Calculated properties

Ho3Mg8 in R-3m / r²SCAN+rVV10 / shear modulus G 29 GPa / Young's modulus E 71 GPa
LiCo(PO4)(OH) in P-1, (01-2)-oriented surface, spin-paired calculation / r²SCAN+U / E_surf 1.1 J/m²
Cu3MgV4O14 in P1 / Boltzmann equation in r²SCAN+U / wave-like tunneling fraction of the lattice thermal conductivity at 300 K from the Boltzmann transport equation with r2SCAN+U 38.92 % / average phonon linewidth-to-frequency ratio at 300 K from the Boltzmann transport equation with r2SCAN+U 4.58 %
Ta3NbB in Cmcm, (021)-oriented surface / r²SCAN+rVV10 / E_surf 3.3 J/m²